Within r2SCAN, intermetallic Fe3Co5 (112) (Cmmm, orthorhombic) is found to have a γ_surf of 2.77 J/m^2.

The (101) surface of Ti3Ge (titanium germanide) (I-4, tetragonal) was studied in r2SCAN, where its γ_surf equals 1.89 J/m^2.

The (11-23) surface of HgCd4Te5 (mercury cadmium telluride) (R3m, rhombohedral) was studied in r2SCAN+rVV10, where its γ_surf equals 0.40 J/m^2.

Ti2GeN (10-12) (P63/mmc, hexagonal) was studied in r2SCAN, where its γ_surf equals 1.84 J/m^2.

Within r2SCAN+rVV10, the (102) surface of Cs2WSe4 (cesium tungsten selenide) (Pnma, orthorhombic) is found to have a γ_surf of 0.23 J/m^2.

Within r2SCAN+rVV10, Cd5Se4S (10-10) (P3m1, trigonal) is found to have a γ_surf of 0.45 J/m^2.

Within r2SCAN, the (110) surface of Rb2HgSnSe4 (rubidium mercury tin selenide) (I-42m, tetragonal) is found to have a γ_surf of 0.20 J/m^2.

intermetallic Hf2Zn3 (151) (Cmcm, orthorhombic) was studied in r2SCAN, where its γ_surf equals 1.82 J/m^2.